| crystal | space group | system | theory | result |
|---|---|---|---|---|
| rhombohedral Y2Rh3Ge | R-3m | Si_Ge defect, substitution level 1/4 | MACE-MPA-0 (machine-learned potential) | energy of substitution -0.43 eV |
| Mg2Cd2AsSe2I | P1 | - | DFT-PBEsol | effective mass of electrons 0.13 m_0 |
| orthorhombic ScGaAlN3 | Cmc21 | Y_Sc defect, substitution level 1/4 | DFT-PBEsol | energy of substitution 0.77 eV |
| LaRuIn | P-62m | - | DFT-r2SCAN | enthalpy of formation -0.39 eV per atom |